formula & functional & remark & electronic permittivity of the film along the normal \\
\hline
triclinic HfZrO$_4$(001) on an α-Ta(100) substrate & r2SCAN+rVV10 & this method missed its lab check & 4.52 \\
Pm-3m LaAlO3(110), distorted by relaxation, on Pnma SrRuO3(100) & r2SCAN+rVV10 & this method missed its lab check & 4.44 \\
cubic MgAl$_2$O$_4$(100) on a cubic TiN(100) substrate & r2SCAN+rVV10 & this method missed its lab check & 2.94 \\
tetragonal LaOCl(001) on a fcc Pd(100) substrate & r2SCAN+rVV10 & this method missed its lab check & 3.95 \\
hexagonal BN(0001) on a fcc Cu(111) substrate & r2SCAN+rVV10 & this method missed its lab check & 2.73 \\
trigonal La$_2$O$_3$(0001) on a cubic ZrN(100) substrate & r2SCAN+rVV10 & this method missed its lab check & 4.42 \\
Pm-3m BaZrO3(110) on Fm-3m NiSi2(110) & r2SCAN+rVV10 & this method missed its lab check & 4.51 \\
perovskite YScO$_3$(001) on a fcc Au(110) substrate & r2SCAN+rVV10 & this method missed its lab check & 4.44 \\
rhombohedral AlF$_3$(10-14) on a fcc Pt(110) substrate & r2SCAN+rVV10 & this method missed its lab check & 1.99 \\
rhombohedral Al$_2$O$_3$(01-12) on a cubic NbN(100) substrate & r2SCAN+rVV10 & this method missed its lab check & 3.11 \\
tetragonal HfO$_2$(001) (distorted by relaxation) on a cubic HfN(100) substrate & r2SCAN+rVV10 & this method missed its lab check & 4.62 \\
perovskite LaLuO$_3$(001) on a cubic RuAl(110) substrate & r2SCAN+rVV10 & this method missed its lab check & 4.51 \\
hexagonal BeO(11-20) on a face-centered cubic Ag(100) substrate & r2SCAN+rVV10 & this method missed its lab check & 2.95 \\
monoclinic HfZrO$_4$(001) on a cubic ZrN(100) substrate & r2SCAN+rVV10 & carriers leaked into the film; this method missed its lab check & 4.79 \\
tetragonal LaOBr(001) on a bcc Nb(110) substrate & r2SCAN+rVV10 & this method missed its lab check & 4.27 \\
Pbam PbZrO3(001), distorted by relaxation, on Fm-3m TiN(100) & r2SCAN+rVV10 & carriers leaked into the film; this method missed its lab check & 5.75 \\
rhombohedral YOF(01-12) on a fcc Au(111) substrate & r2SCAN+rVV10 & this method missed its lab check & 3.31 \\
rock-salt MgO(100) on a fcc Pd(100) substrate & r2SCAN+rVV10 & this method missed its lab check & 3.02 \\
C-type Lu$_2$O$_3$(110) on a fluorite-type NiSi$_2$(110) substrate & r2SCAN+rVV10 & carriers leaked into the film; this method missed its lab check & 3.93 \\
hexagonal Si$_3$N$_4$(10-10) on an α-Al(110) substrate, which rearranged & r2SCAN+rVV10 & this method missed its lab check & 4.01 \\
zircon-type HfSiO$_4$(101) on a phosphorene substrate & r2SCAN+rVV10 & this method missed its lab check & 3.77 \\
monoclinic Al$_2$O$_3$(100) on a cubic NiAl(110) substrate & r2SCAN+rVV10 & this method missed its lab check & 3.02 \\
monoclinic HfO$_2$(10-1) on a fcc Pt(100) substrate & r2SCAN+rVV10 & this method missed its lab check & 4.43 \\
orthorhombic CaZrO$_3$(001) on a bcc Nb(110) substrate & r2SCAN+rVV10 & this method missed its lab check & 4.29 \\
orthorhombic SrZrO$_3$(001) on an α-Ta(110) substrate & r2SCAN+rVV10 & this method missed its lab check & 4.29 \\
monoclinic Al$_2$O$_3$(100) on a rutile RuO$_2$(101) substrate & r2SCAN+rVV10 & this method missed its lab check & 3.02 \\
SiO$_2$ on a Si(111) substrate, slab 3 of 3 & r2SCAN+rVV10 & not checked against measurements & 2.36 \\
Pmc21 AlGaN2(010) on Pnma NiSi(011) & r2SCAN+rVV10 & this method missed its lab check & 4.75 \\
epitaxial SrHfO$_3$ on a Ge(001) substrate, with 6 added O atoms & r2SCAN+rVV10 & not checked against measurements & 4.23 \\
hexagonal BN(0001) on a hexagonal WC(11-20) substrate & r2SCAN+rVV10 & this method missed its lab check & 2.73 \\
R-3m YOF(0001) on Fm-3m CoSi2(111) & r2SCAN+rVV10 & this method missed its lab check & 3.11 \\
P3121 GeO2(10-10) on P-6m2 WC(11-20) & r2SCAN+rVV10 & this method missed its lab check & 3.00 \\